Computed values

1. Si4B2O11 in I-4m2, #119: DFT (PBE) ΔHf -2.6 eV per atom
2. K2PbSnTe4 in I-42m, #121: DFT (r2SCAN) net spin moment 0.0 μ_B/atom
3. DyO(OH) in P21/m: DFT (r2SCAN) (remark: 4f moments left out) net spin moment 0.0 μ_B/atom
4. Tl5ScO4 in P2/c, #13: r2SCAN+rVV10 modulus of rigidity (G) 10 GPa, Young's modulus 25 GPa
5. Co3Si4O12 in C2, #5: r2SCAN+U net spin moment 0.0 μ_B/atom
6. Pb2Au3I13 in R-3: DFT (PBE) ΔHf -0.3 eV per atom
7. Ba3(BO3)P in R3m: hybrid DFT (HSE06) calculated lowest direct bandgap 2.52 eV
8. GaTeI in P3m1, #156: r2SCAN+rVV10 V/N 35 Å^3/atom